Simulation summary

formula  system  theory  remark  defect relaxation volume in charge state +1 at E_F = E_VBM [Å^3]  relaxation volume for q = +1, E_F at the CBM [Å^3]  slope of defect formation energy vs. (001) biaxial tensile strain, charge state +1, Fermi level at VBM [meV/%]  dE_f/dε for uniaxial stress ∥ [100] (ε > 0 in tension, q = +1, E_F = E_VBM, min. over orientations) [meV/%]  upper limit over orientations of the formation energy vs. tensile strain slope, uniaxial stress along [100], charge +1, Fermi energy at the valence band edge [meV/%]
4H-silicon carbide  C self-interstitial adjacent to a Sc substitutional on Si, energetically preferred configuration in each charge state  DD-r2SCAN  not checked against measurements  19.4  19.9  -792  -354  -239